Relaxed structures from a DFT study of these cases:
- a layer of atomic N on the Al/Ir-terminated IrAl(110) surface; 5.9 N atoms/nm²
- subsurface interstitial N under the Al/Ir-terminated IrAl(110) surface
- inward diffusion of N at the Al/Ir-terminated IrAl(110) surface
- outward diffusion of N at the Al/Ir-terminated IrAl(110) surface
- the transition state for diffusion of N into the Al/Ir-terminated IrAl(110) surface

They can include metastable forms, forms that only their symmetry keeps from distorting, and reference structures, such as a clean host or a free molecule. Many lattices were held, and may come from another functional. Learned potentials proposed many of the starting structures, and made any amorphous part.

A slab (24 Al, 24 Ir and 3 N atoms), relaxed in rev-vdW-DF2 with the first 16 atoms held:
51
Lattice="7.3646 0 0 -2.4549 6.9434 0 0 0 24.1" pbc="T T F"
Al 3.682 0 5.5
Ir 6.137 0.868 5.5
Al 1.227 1.736 5.5
Ir 3.682 2.604 5.5
Al -1.227 3.472 5.5
Ir 1.227 4.34 5.5
Al 3.682 5.207 5.5
Ir -1.227 6.075 5.5
Al 0 0 7.626
Ir 2.455 0.868 7.626
Al 4.91 1.736 7.626
Ir 0 2.604 7.626
Al 2.455 3.472 7.626
Ir 4.91 4.34 7.626
Al 0 5.207 7.626
Ir 2.455 6.075 7.626
Al 1.227 1.738 9.738
Al -1.225 3.475 9.736
Ir 1.23 4.342 9.749
Al 3.685 5.206 9.736
Al 1.224 6.942 9.736
Ir 6.136 0.87 9.757
Ir 3.682 2.603 9.764
Ir -1.226 6.076 9.75
Ir 2.441 0.849 11.86
Al 4.905 1.743 11.885
Ir 0.011 2.625 11.855
Al 2.446 3.475 11.901
Ir 4.925 4.357 11.86
Al 0.009 5.199 11.923
Ir 2.445 6.063 11.855
Al -2.448 6.941 11.888
Ir 6.148 0.886 13.888
Ir 3.68 2.597 13.912
Al 3.673 0.003 14.006
Al 1.207 1.743 14.025
Al 6.135 3.462 14.041
Ir 1.223 4.318 14.048
Al 3.675 5.195 13.989
Ir -1.227 6.071 14.012
Ir 2.463 0.961 15.996
Ir 4.817 4.303 15.988
Ir 2.57 6.198 15.953
Ir -0.116 2.466 16.083
Al 0.058 5.399 16.292
Al 4.853 1.749 16.352
Al -2.174 6.746 16.392
Al 2.232 3.849 16.705
N 6.246 0.775 17.024
N 3.551 2.711 17.13
N 0.484 3.901 17.301

A slab (24 Al, 24 Ir and 3 N atoms), relaxed in rev-vdW-DF2 with the first 16 atoms held:
51
Lattice="7.3646 0 0 -2.4549 6.9434 0 0 0 24.1" pbc="T T F"
Al 3.682 0 5.5
Ir 6.137 0.868 5.5
Al 1.227 1.736 5.5
Ir 3.682 2.604 5.5
Al -1.227 3.472 5.5
Ir 1.227 4.34 5.5
Al 3.682 5.207 5.5
Ir -1.227 6.075 5.5
Al 0 0 7.626
Ir 2.455 0.868 7.626
Al 4.91 1.736 7.626
Ir 0 2.604 7.626
Al 2.455 3.472 7.626
Ir 4.91 4.34 7.626
Al 0 5.207 7.626
Ir 2.455 6.075 7.626
Al 1.223 1.73 9.734
Al 6.133 3.465 9.734
Al 3.68 5.204 9.735
Al 1.225 6.939 9.735
Ir 6.133 0.861 9.751
Ir 3.677 2.599 9.756
Ir 1.225 4.335 9.761
Ir -1.229 6.069 9.756
Ir 2.448 0.859 11.852
Al 4.904 1.728 11.916
Ir -0.02 2.575 11.851
Al 2.453 3.462 11.901
Ir 4.905 4.33 11.852
Al -0.007 5.202 11.901
Ir 2.461 6.083 11.854
Al 4.905 6.935 11.916
Ir 1.221 4.329 13.902
Ir 6.122 0.845 14.029
Al 1.224 1.747 13.991
Ir 3.675 2.583 13.977
Al -1.215 3.472 13.991
Al 3.673 5.204 14.006
Ir -1.243 6.062 13.976
Al 1.229 6.932 14.006
Ir 2.364 0.794 15.963
Ir 0.011 2.619 15.967
Ir 4.871 4.229 15.963
Ir 2.353 5.931 15.993
Al 4.917 1.523 16.349
Al 4.707 6.88 16.35
Al 2.575 3.171 16.674
Al -0.325 5.22 16.678
N 1.204 4.307 16.971
N 4.252 2.924 17.397
N -1.114 6.721 17.398

A slab (24 Al, 24 Ir and 3 N atoms), relaxed in rev-vdW-DF2 with the first 16 atoms held:
51
Lattice="7.3646 0 0 -2.4549 6.9434 0 0 0 24.1" pbc="T T F"
Al 3.682 0 5.5
Ir 6.137 0.868 5.5
Al 1.227 1.736 5.5
Ir 3.682 2.604 5.5
Al -1.227 3.472 5.5
Ir 1.227 4.34 5.5
Al 3.682 5.207 5.5
Ir -1.227 6.075 5.5
Al 0 0 7.626
Ir 2.455 0.868 7.626
Al 4.91 1.736 7.626
Ir 0 2.604 7.626
Al 2.455 3.472 7.626
Ir 4.91 4.34 7.626
Al 0 5.207 7.626
Ir 2.455 6.075 7.626
Al 3.684 0.002 9.734
Al 1.227 1.735 9.734
Al 6.136 3.472 9.738
Al 3.684 5.209 9.739
Ir 6.138 0.869 9.75
Ir 3.684 2.61 9.759
Ir 1.228 4.34 9.766
Ir -1.228 6.07 9.759
Al 0.008 0.001 11.893
Ir 2.456 0.869 11.85
Al 4.903 1.736 11.894
Ir -0.015 2.588 11.866
Al 2.45 3.471 11.889
Ir 4.91 4.34 11.888
Al 0.007 5.209 11.889
Ir 2.472 6.093 11.866
Ir 1.229 4.34 13.918
Ir 6.139 0.869 13.99
Al 1.232 1.74 14.035
Ir 3.651 2.569 13.98
Al -1.229 3.48 14.02
Al 3.686 5.201 14.019
Ir -1.194 6.113 13.98
Al 1.226 6.941 14.035
Ir 0.032 2.646 16.006
Ir 4.912 4.343 16.007
Ir 2.427 6.037 16.005
Al 7.28 0.009 16.21
Ir 2.458 0.871 16.19
Al 4.999 1.732 16.211
Al 2.657 3.396 16.379
Al -0.195 5.287 16.373
N 1.227 4.338 17.046
N 2.455 0.863 18.163
N 2.453 0.859 19.292

A slab (24 Al, 24 Ir and 3 N atoms), relaxed in rev-vdW-DF2 with the first 16 atoms held:
51
Lattice="7.3646 0 0 -2.4549 6.9434 0 0 0 24.1" pbc="T T F"
Al 3.682 0 5.5
Ir 6.137 0.868 5.5
Al 1.227 1.736 5.5
Ir 3.682 2.604 5.5
Al -1.227 3.472 5.5
Ir 1.227 4.34 5.5
Al 3.682 5.207 5.5
Ir -1.227 6.075 5.5
Al 0 0 7.626
Ir 2.455 0.868 7.626
Al 4.91 1.736 7.626
Ir 0 2.604 7.626
Al 2.455 3.472 7.626
Ir 4.91 4.34 7.626
Al 0 5.207 7.626
Ir 2.455 6.075 7.626
Al 3.685 0.008 9.735
Al 1.231 1.742 9.731
Al -1.221 3.477 9.735
Al 3.688 5.216 9.736
Ir 6.141 0.877 9.751
Ir 3.687 2.611 9.764
Ir 1.232 4.346 9.764
Ir -1.221 6.082 9.751
Al 0.006 0.009 11.906
Ir 2.442 0.868 11.862
Al 4.924 1.74 11.902
Ir 0.004 2.592 11.862
Al 2.461 3.481 11.894
Ir 4.933 4.365 11.853
Al -0.001 5.223 11.902
Ir 2.471 6.107 11.853
Ir 3.733 2.612 13.909
Ir 1.217 4.391 13.909
Al 3.643 0.052 13.993
Ir 6.164 0.855 14.028
Al 1.256 1.777 14.043
Al -1.166 3.452 13.993
Al 3.675 5.198 13.981
Ir -1.25 6.098 14.028
Ir 2.474 0.972 16.042
Ir 0.092 2.657 16.043
Ir 4.873 4.255 15.958
Ir 2.389 6.012 15.959
Al 5.118 1.642 16.282
Al -0.156 5.372 16.281
Al 0.045 0.063 16.431
N 3.691 2.495 17.083
N 1.123 4.311 17.084
N 3.966 5.608 17.377
Al 2.851 4.031 17.575

A slab (24 Al, 24 Ir and 3 N atoms), relaxed in rev-vdW-DF2 with the first 16 atoms held:
51
Lattice="7.3646 0 0 -2.4549 6.9434 0 0 0 24.1" pbc="T T F"
Al 3.682 0 5.5
Ir 6.137 0.868 5.5
Al 1.227 1.736 5.5
Ir 3.682 2.604 5.5
Al -1.227 3.472 5.5
Ir 1.227 4.34 5.5
Al 3.682 5.207 5.5
Ir -1.227 6.075 5.5
Al 0 0 7.626
Ir 2.455 0.868 7.626
Al 4.91 1.736 7.626
Ir 0 2.604 7.626
Al 2.455 3.472 7.626
Ir 4.91 4.34 7.626
Al 0 5.207 7.626
Ir 2.455 6.075 7.626
Al 3.686 0.006 9.735
Al 1.232 1.742 9.734
Al -1.223 3.477 9.735
Al 3.686 5.213 9.732
Ir 6.142 0.876 9.755
Ir 3.685 2.61 9.761
Ir 1.232 4.344 9.761
Ir -1.222 6.083 9.755
Al 0.006 0.008 11.901
Ir 2.45 0.876 11.863
Al 4.902 1.755 11.896
Ir 0.01 2.602 11.863
Al 2.463 3.483 11.908
Ir 4.924 4.358 11.854
Al 0.021 5.206 11.896
Ir 2.468 6.094 11.854
Al 3.683 0.008 13.994
Ir 6.129 0.893 13.959
Ir 3.71 2.627 13.969
Al -1.218 3.474 13.993
Ir 1.242 4.373 13.969
Al 3.686 5.211 14.013
Ir -1.2 6.076 13.959
Al 1.248 1.764 14.055
Ir 2.518 0.836 16.033
Ir -0.049 2.652 16.033
Al 0.107 0.151 16.137
Ir 4.947 4.501 16.094
Ir 2.597 6.163 16.094
Al 5.038 1.756 16.36
Al -0.022 5.334 16.359
N 3.469 2.057 17.304
N 0.786 3.955 17.303
N 3.632 5.134 17.448
Al 2.555 3.61 17.455

A slab (24 Al, 24 Ir and 3 N atoms), relaxed in rev-vdW-DF2 with the first 16 atoms held:
51
Lattice="7.3646 0 0 -2.4549 6.9434 0 0 0 24.1" pbc="T T F"
Al 3.682 0 5.5
Ir 6.137 0.868 5.5
Al 1.227 1.736 5.5
Ir 3.682 2.604 5.5
Al -1.227 3.472 5.5
Ir 1.227 4.34 5.5
Al 3.682 5.207 5.5
Ir -1.227 6.075 5.5
Al 0 0 7.626
Ir 2.455 0.868 7.626
Al 4.91 1.736 7.626
Ir 0 2.604 7.626
Al 2.455 3.472 7.626
Ir 4.91 4.34 7.626
Al 0 5.207 7.626
Ir 2.455 6.075 7.626
Ir 6.126 0.854 9.748
Al 1.223 1.728 9.729
Al 6.133 3.47 9.727
Al 3.678 5.214 9.741
Al 1.231 6.938 9.738
Ir 3.68 2.601 9.765
Ir 1.236 4.35 9.75
Ir -1.229 6.074 9.753
Ir -0.002 2.602 11.782
Al 0.002 0.001 11.931
Ir 2.445 0.833 11.859
Al 4.912 1.738 11.903
Al 2.463 3.46 11.881
Ir 4.912 4.361 11.859
Al -0.016 5.211 11.899
Ir 2.465 6.097 11.881
Ir 3.664 2.563 13.921
Ir 1.222 4.345 13.861
Ir 6.143 0.88 14.001
Al 1.395 1.597 14.034
Al 5.931 3.572 14.039
Al 3.629 5.199 14.054
Ir -1.246 6.034 14.08
Al 1.234 6.914 14.089
N 0.032 2.656 14.632
Ir 2.395 0.844 16.131
Ir 4.725 4.187 16.095
Ir 2.425 5.987 16.066
Al 4.888 6.761 16.346
Ir -0.279 2.363 16.542
Al -0.13 5.267 16.538
Al 4.845 1.447 16.619
N 3.473 2.558 17.113
Al 2.224 3.864 17.24
N 0.417 3.77 17.644

A slab (24 Al, 24 Ir and 3 N atoms), relaxed in rev-vdW-DF2 with the first 16 atoms held:
51
Lattice="7.3646 0 0 -2.4549 6.9434 0 0 0 24.1" pbc="T T F"
Al 3.682 0 5.5
Ir 6.137 0.868 5.5
Al 1.227 1.736 5.5
Ir 3.682 2.604 5.5
Al -1.227 3.472 5.5
Ir 1.227 4.34 5.5
Al 3.682 5.207 5.5
Ir -1.227 6.075 5.5
Al 0 0 7.626
Ir 2.455 0.868 7.626
Al 4.91 1.736 7.626
Ir 0 2.604 7.626
Al 2.455 3.472 7.626
Ir 4.91 4.34 7.626
Al 0 5.207 7.626
Ir 2.455 6.075 7.626
Al 3.674 0 9.745
Ir 6.138 0.863 9.747
Al 1.23 1.729 9.747
Ir 3.676 2.598 9.742
Al -1.222 3.462 9.74
Al 3.674 5.207 9.741
Ir -1.224 6.078 9.749
Ir 1.222 4.333 9.752
Ir 4.909 4.331 11.813
Ir 2.435 6.074 11.846
Ir 2.454 0.872 11.873
Al 4.905 1.725 11.88
Ir 0 2.573 11.869
Al 2.438 3.471 11.9
Al 0.011 5.192 11.9
Al 4.894 6.942 11.903
Ir 3.713 2.637 13.923
Ir -1.228 6.065 13.897
Ir 6.059 0.815 13.959
Al -1.146 3.433 13.986
Ir 1.234 4.312 13.953
Al 3.675 5.213 13.974
Al 3.603 0.01 14.16
Al 1.29 1.683 14.177
N 3.946 2.895 16.015
Ir 5.162 4.456 15.964
Ir -0.144 2.409 16.064
Ir 2.411 5.827 16.058
Al 4.648 6.878 16.198
Ir 2.162 0.099 16.357
Al 4.78 1.346 16.636
Al 2.318 2.851 16.954
Al 0.067 4.721 16.988
N 1.859 4.576 17.476
N 3.075 1.227 17.609

A slab (24 Al, 24 Ir and 3 N atoms), relaxed in rev-vdW-DF2 with the first 16 atoms held:
51
Lattice="7.3646 0 0 -2.4549 6.9434 0 0 0 24.1" pbc="T T F"
Al 3.682 0 5.5
Ir 6.137 0.868 5.5
Al 1.227 1.736 5.5
Ir 3.682 2.604 5.5
Al -1.227 3.472 5.5
Ir 1.227 4.34 5.5
Al 3.682 5.207 5.5
Ir -1.227 6.075 5.5
Al 0 0 7.626
Ir 2.455 0.868 7.626
Al 4.91 1.736 7.626
Ir 0 2.604 7.626
Al 2.455 3.472 7.626
Ir 4.91 4.34 7.626
Al 0 5.207 7.626
Ir 2.455 6.075 7.626
Al 3.667 0.018 9.702
Ir 6.169 0.916 9.694
Al 3.716 5.195 9.695
Al 1.212 1.746 9.773
Ir 3.659 2.609 9.774
Al -1.217 3.464 9.778
Ir 1.229 4.337 9.779
Ir -1.214 6.055 9.769
Ir 2.597 6.223 11.625
Ir 2.434 0.808 11.873
Al 4.857 1.759 11.913
Ir 4.864 4.321 11.902
Al -2.41 6.907 11.931
Ir -0.046 2.55 11.964
Al 2.354 3.494 11.993
Al -0.01 5.145 11.992
N 1.629 5.148 13.056
Ir 6.029 0.738 13.963
Ir 3.527 2.44 13.985
Al 3.468 5.064 14.046
Al 1.095 1.47 14.121
Al 5.941 3.272 14.141
Ir -1.359 5.855 14.127
Al 1.1 6.751 14.069
Ir 0.968 3.884 14.484
Ir 2.35 0.712 16.104
Ir 4.621 4.12 16.083
Ir 2.328 5.927 16.103
Ir -0.259 2.326 16.305
Al 4.763 6.734 16.266
Al 4.841 1.431 16.383
Al -0.269 5.154 16.561
Al 2.073 3.608 16.987
N 3.47 2.444 17.077
N 0.304 3.657 17.617

A slab (24 Al, 24 Ir and 3 N atoms), relaxed in rev-vdW-DF2 with the first 16 atoms held:
51
Lattice="7.3646 0 0 -2.4549 6.9434 0 0 0 24.1" pbc="T T F"
Al 3.682 0 5.5
Ir 6.137 0.868 5.5
Al 1.227 1.736 5.5
Ir 3.682 2.604 5.5
Al -1.227 3.472 5.5
Ir 1.227 4.34 5.5
Al 3.682 5.207 5.5
Ir -1.227 6.075 5.5
Al 0 0 7.626
Ir 2.455 0.868 7.626
Al 4.91 1.736 7.626
Ir 0 2.604 7.626
Al 2.455 3.472 7.626
Ir 4.91 4.34 7.626
Al 0 5.207 7.626
Ir 2.455 6.075 7.626
Al 1.203 1.764 9.694
Ir 3.718 2.655 9.69
Al 1.253 6.934 9.7
Ir 6.15 0.847 9.766
Al 6.122 3.477 9.784
Ir 1.199 4.344 9.775
Al 3.693 5.196 9.778
Ir -1.228 6.076 9.78
Ir 2.548 1.047 11.612
Al 4.935 1.694 11.912
Ir -0.02 2.521 11.895
Al 2.388 3.497 11.935
Ir 2.414 6.047 11.876
Ir 4.86 4.273 11.98
Al -0.051 5.139 12.012
Al -2.401 6.844 12.003
N -0.605 6.721 13.008
Ir 3.562 2.42 13.932
Ir 6.032 0.669 14.027
Al 1.126 1.471 14.092
Al 5.978 3.213 14.137
Ir 1.053 4.097 14.115
Al 3.458 4.985 14.13
Al 1.046 6.742 14.083
Ir -1.536 5.676 14.474
Ir -0.185 2.363 16.138
Ir 2.284 5.92 16.102
Ir 2.304 0.683 16.155
Ir 4.566 3.973 16.212
Al 4.894 1.408 16.43
Al 4.695 6.739 16.413
Al -0.305 5.127 16.61
Al 2.11 3.571 16.992
N 3.39 2.271 17.083
N 0.368 3.685 17.576

A slab (24 Al, 24 Ir and 3 N atoms), relaxed in rev-vdW-DF2 with the first 16 atoms held:
51
Lattice="7.3646 0 0 -2.4549 6.9434 0 0 0 24.1" pbc="T T F"
Al 3.682 0 5.5
Ir 6.137 0.868 5.5
Al 1.227 1.736 5.5
Ir 3.682 2.604 5.5
Al -1.227 3.472 5.5
Ir 1.227 4.34 5.5
Al 3.682 5.207 5.5
Ir -1.227 6.075 5.5
Al 0 0 7.626
Ir 2.455 0.868 7.626
Al 4.91 1.736 7.626
Ir 0 2.604 7.626
Al 2.455 3.472 7.626
Ir 4.91 4.34 7.626
Al 0 5.207 7.626
Ir 2.455 6.075 7.626
Ir 6.145 0.864 9.739
Al 6.135 3.461 9.739
Ir -1.231 6.087 9.731
Al 1.223 6.94 9.742
Al 1.223 1.725 9.763
Ir 3.681 2.581 9.754
Ir 1.211 4.333 9.755
Al 3.678 5.2 9.753
Al 2.442 3.448 11.816
Ir 4.931 4.287 11.83
Ir 2.453 0.838 11.907
Al 4.917 1.69 11.926
Ir -0.025 2.576 11.898
Al -0.057 5.207 11.882
Ir 2.412 6.082 11.853
Al 4.879 6.912 11.913
N 2.597 3.636 13.663
Al 1.243 1.723 14.036
Ir 0.858 4.417 14.042
Ir -1.356 6.029 13.986
Ir 6.163 0.756 14.052
Al 6.05 3.405 14.063
Al 3.649 5.154 14.107
Al 1.214 6.828 14.069
Ir 3.884 2.276 14.168
Ir 0.042 2.515 16.046
Ir 2.335 0.713 16.066
Ir 4.889 4.214 16.125
Ir 2.355 5.907 16.11
Al 4.832 6.816 16.236
Al 4.99 1.472 16.426
Al -0.208 5.185 16.38
N 1.264 4.354 17.149
Al 2.443 2.973 17.161
N 4.259 2.872 17.469

A slab (24 Al, 24 Ir and 3 N atoms), relaxed in rev-vdW-DF2 with the first 16 atoms held:
51
Lattice="7.3646 0 0 -2.4549 6.9434 0 0 0 24.1" pbc="T T F"
Al 3.682 0 5.5
Ir 6.137 0.868 5.5
Al 1.227 1.736 5.5
Ir 3.682 2.604 5.5
Al -1.227 3.472 5.5
Ir 1.227 4.34 5.5
Al 3.682 5.207 5.5
Ir -1.227 6.075 5.5
Al 0 0 7.626
Ir 2.455 0.868 7.626
Al 4.91 1.736 7.626
Ir 0 2.604 7.626
Al 2.455 3.472 7.626
Ir 4.91 4.34 7.626
Al 0 5.207 7.626
Ir 2.455 6.075 7.626
Al 1.209 1.751 9.702
Ir 3.713 2.647 9.696
Al 1.257 6.926 9.691
Ir 6.149 0.841 9.772
Al 6.119 3.476 9.774
Ir 1.199 4.336 9.765
Al 3.684 5.193 9.784
Ir -1.232 6.067 9.782
Ir 2.579 0.989 11.614
Al 4.935 1.694 11.906
Ir -0.03 2.551 11.876
Al 2.391 3.48 11.92
Ir 2.37 6.03 11.891
Ir 4.859 4.287 11.965
Al -0.103 5.208 12
Al 4.88 6.881 12.003
N 1.589 0.044 13.09
Ir 3.562 2.44 13.92
Ir 5.933 0.614 14.068
Al 1.078 1.582 14.133
Al 5.994 3.193 14.13
Ir 1.069 4.17 14.05
Al 3.481 4.987 14.136
Al 0.965 6.806 14.077
Ir -1.487 5.612 14.433
Ir -0.269 2.25 16.129
Ir 2.144 5.841 16.116
Ir 2.223 0.638 16.167
Ir 4.553 3.923 16.222
Al 4.627 6.625 16.381
Al 4.841 1.32 16.464
Al -0.509 4.935 16.645
Al 1.917 3.238 16.851
N 3.419 2.264 17.125
N 1.144 4.786 17.5

A slab (24 Al, 24 Ir and 3 N atoms), relaxed in rev-vdW-DF2 with the first 16 atoms held:
51
Lattice="7.3646 0 0 -2.4549 6.9434 0 0 0 24.1" pbc="T T F"
Al 3.682 0 5.5
Ir 6.137 0.868 5.5
Al 1.227 1.736 5.5
Ir 3.682 2.604 5.5
Al -1.227 3.472 5.5
Ir 1.227 4.34 5.5
Al 3.682 5.207 5.5
Ir -1.227 6.075 5.5
Al 0 0 7.626
Ir 2.455 0.868 7.626
Al 4.91 1.736 7.626
Ir 0 2.604 7.626
Al 2.455 3.472 7.626
Ir 4.91 4.34 7.626
Al 0 5.207 7.626
Ir 2.455 6.075 7.626
Al 3.688 0.002 9.735
Al 1.23 1.742 9.734
Al -1.222 3.479 9.736
Al 3.688 5.214 9.736
Ir 6.141 0.872 9.754
Ir 3.685 2.61 9.756
Ir 1.235 4.348 9.756
Ir -1.221 6.082 9.752
Ir 0.012 2.614 11.842
Al 0.022 0 11.913
Ir 2.459 0.866 11.852
Al 4.922 1.751 11.887
Al 2.455 3.49 11.901
Ir 4.927 4.365 11.851
Al 0.007 5.212 11.919
Ir 2.468 6.092 11.863
Ir 6.181 0.914 13.948
Ir 3.721 2.646 13.895
Al 3.68 0 13.992
Al 1.255 1.744 14.002
Al -1.235 3.496 14.03
Ir 1.231 4.331 13.976
Al 3.678 5.216 14.018
Ir -1.216 6.084 14.028
Ir 2.622 1.07 15.956
Ir 0.044 2.697 16.012
Ir 2.485 6.206 15.965
Ir 4.817 4.305 16.068
Al 0.064 0.201 16.237
Al 5.187 1.67 16.382
Al 2.37 3.777 16.682
Al 0.098 5.532 16.854
N 3.763 2.642 16.99
N -1.72 5.706 17.177
N 0.723 3.887 17.472

A slab (24 Al, 24 Ir and 3 N atoms), relaxed in rev-vdW-DF2 with the first 16 atoms held:
51
Lattice="7.3646 0 0 -2.4549 6.9434 0 0 0 24.1" pbc="T T F"
Al 3.682 0 5.5
Ir 6.137 0.868 5.5
Al 1.227 1.736 5.5
Ir 3.682 2.604 5.5
Al -1.227 3.472 5.5
Ir 1.227 4.34 5.5
Al 3.682 5.207 5.5
Ir -1.227 6.075 5.5
Al 0 0 7.626
Ir 2.455 0.868 7.626
Al 4.91 1.736 7.626
Ir 0 2.604 7.626
Al 2.455 3.472 7.626
Ir 4.91 4.34 7.626
Al 0 5.207 7.626
Ir 2.455 6.075 7.626
Al 3.684 0.001 9.736
Al 1.228 1.737 9.733
Al -1.226 3.474 9.733
Al 3.682 5.212 9.737
Ir 6.137 0.867 9.763
Ir 3.682 2.604 9.754
Ir 1.232 4.346 9.756
Ir -1.232 6.078 9.752
Ir 4.921 4.345 11.849
Ir 2.448 0.869 11.851
Al 4.904 1.747 11.899
Ir 0.011 2.605 11.861
Al 2.457 3.485 11.882
Al 0.005 5.213 11.882
Ir 2.456 6.095 11.873
Al 4.902 6.937 11.908
Ir 3.684 2.681 13.932
Al 3.708 0.025 14.041
Ir 6.129 0.895 13.987
Al 1.198 1.668 13.963
Al 6.127 3.492 13.978
Ir 1.268 4.407 13.957
Ir -1.191 6.093 13.959
Al 3.735 5.254 14.08
N 1.945 2.812 15.357
Ir -0.082 2.674 15.989
Ir 5.059 4.365 16.047
Ir 2.51 0.785 16.052
Ir 2.473 6.091 16.071
Al -2.436 6.922 16.205
Al 5.129 1.639 16.654
Al -0.113 5.353 16.776
Al 2.747 3.559 16.941
N 1.517 4.819 17.418
N 3.519 1.963 17.466

A slab (24 Al, 24 Ir and 3 N atoms), relaxed in rev-vdW-DF2 with the first 16 atoms held:
51
Lattice="7.3646 0 0 -2.4549 6.9434 0 0 0 24.1" pbc="T T F"
Al 3.682 0 5.5
Ir 6.137 0.868 5.5
Al 1.227 1.736 5.5
Ir 3.682 2.604 5.5
Al -1.227 3.472 5.5
Ir 1.227 4.34 5.5
Al 3.682 5.207 5.5
Ir -1.227 6.075 5.5
Al 0 0 7.626
Ir 2.455 0.868 7.626
Al 4.91 1.736 7.626
Ir 0 2.604 7.626
Al 2.455 3.472 7.626
Ir 4.91 4.34 7.626
Al 0 5.207 7.626
Ir 2.455 6.075 7.626
Al 1.231 1.74 9.734
Al 6.134 3.476 9.736
Al 3.681 5.206 9.738
Al 1.232 6.942 9.736
Ir 6.143 0.872 9.756
Ir 3.681 2.599 9.751
Ir 1.224 4.337 9.751
Ir -1.226 6.082 9.757
Ir 2.452 0.866 11.855
Al 4.892 1.745 11.898
Ir -0.001 2.601 11.855
Al 2.456 3.474 11.907
Ir 4.904 4.337 11.85
Al 0.014 5.194 11.898
Ir 2.454 6.07 11.85
Al 4.903 6.935 11.908
Ir 6.095 0.864 13.941
Ir -1.218 6.035 13.941
Al 3.662 0.026 14.005
Al 1.229 1.738 13.983
Ir 3.684 2.613 13.981
Al -1.197 3.462 14.004
Ir 1.234 4.345 13.982
Al 3.673 5.196 14.063
Ir 2.27 0.753 16.048
Ir -0.047 2.392 16.047
Ir 5.002 4.272 16.051
Ir 2.359 6.139 16.051
Al 4.782 6.766 16.093
Al 4.845 1.651 16.44
Al -0.059 5.117 16.441
N 1.587 2.244 17.126
Al 2.624 3.713 17.445
N 4.338 3.098 17.517
N 1.474 5.123 17.519

A slab (24 Al, 24 Ir and 3 N atoms), relaxed in rev-vdW-DF2 with the first 16 atoms held:
51
Lattice="7.3646 0 0 -2.4549 6.9434 0 0 0 24.1" pbc="T T F"
Al 3.682 0 5.5
Ir 6.137 0.868 5.5
Al 1.227 1.736 5.5
Ir 3.682 2.604 5.5
Al -1.227 3.472 5.5
Ir 1.227 4.34 5.5
Al 3.682 5.207 5.5
Ir -1.227 6.075 5.5
Al 0 0 7.626
Ir 2.455 0.868 7.626
Al 4.91 1.736 7.626
Ir 0 2.604 7.626
Al 2.455 3.472 7.626
Ir 4.91 4.34 7.626
Al 0 5.207 7.626
Ir 2.455 6.075 7.626
Ir 6.153 0.878 9.746
Al 1.239 1.743 9.742
Al -1.218 3.484 9.734
Al 3.687 5.223 9.742
Al 1.219 6.932 9.725
Ir 3.683 2.626 9.757
Ir 1.235 4.351 9.772
Ir -1.219 6.085 9.768
Al 4.817 1.612 11.727
Al 0.031 0.008 11.905
Ir 2.463 0.874 11.903
Ir 0.084 2.615 11.866
Al 2.449 3.496 11.906
Ir 4.901 4.436 11.879
Ir 2.476 6.101 11.895
Al 0.034 5.24 11.962
N 5.53 2.653 13.041
Ir 6.308 0.901 14.001
Ir 3.636 2.75 13.992
Ir 1.28 4.411 14.036
Al 3.732 0.064 14.084
Al 1.299 1.825 14.115
Al 3.718 5.313 14.107
Ir -1.161 6.155 14.082
Al -1.068 3.699 14.334
Ir 2.607 1.058 16.08
Ir 4.85 4.396 16.119
Ir 2.558 6.27 16.094
Ir 0.037 2.632 16.174
Al 0.114 0.082 16.299
Al 0.001 5.494 16.513
Al 5.162 1.711 16.655
Al 2.396 3.973 17.063
N 3.717 2.722 17.159
N 0.606 4.008 17.502

A slab (24 Al, 24 Ir and 3 N atoms), relaxed in rev-vdW-DF2 with the first 16 atoms held:
51
Lattice="7.3646 0 0 -2.4549 6.9434 0 0 0 24.1" pbc="T T F"
Al 3.682 0 5.5
Ir 6.137 0.868 5.5
Al 1.227 1.736 5.5
Ir 3.682 2.604 5.5
Al -1.227 3.472 5.5
Ir 1.227 4.34 5.5
Al 3.682 5.207 5.5
Ir -1.227 6.075 5.5
Al 0 0 7.626
Ir 2.455 0.868 7.626
Al 4.91 1.736 7.626
Ir 0 2.604 7.626
Al 2.455 3.472 7.626
Ir 4.91 4.34 7.626
Al 0 5.207 7.626
Ir 2.455 6.075 7.626
Al 1.25 1.723 9.7
Al 6.109 3.495 9.69
Ir 1.26 4.385 9.694
Ir 6.131 0.862 9.782
Ir 3.689 2.574 9.767
Al 3.667 5.205 9.785
Ir -1.257 6.079 9.771
Al 1.238 6.928 9.777
Ir 0.079 2.764 11.608
Ir 2.408 0.823 11.883
Al 2.485 3.413 11.921
Ir 4.893 4.245 11.888
Al -0.053 5.219 11.906
Al 4.945 1.639 12.009
Ir 2.416 6.007 11.968
Al 4.85 6.903 12.003
N -0.539 1.533 13.079
Ir 1.103 4.168 13.921
Al 1.106 1.542 14.118
Ir 3.569 2.391 14.06
Al 6.082 3.182 14.078
Al 3.533 4.937 14.139
Ir -1.411 5.801 14.062
Al 1.005 6.713 14.134
Ir 5.786 0.456 14.442
Ir 2.192 0.503 16.124
Ir 4.784 3.97 16.12
Ir -0.146 2.311 16.163
Ir 2.167 5.597 16.228
Al 4.692 6.569 16.388
Al -0.377 5.008 16.459
Al 4.802 1.164 16.64
Al 2.405 2.887 16.861
N 0.982 3.977 17.13
N 4.126 2.675 17.503
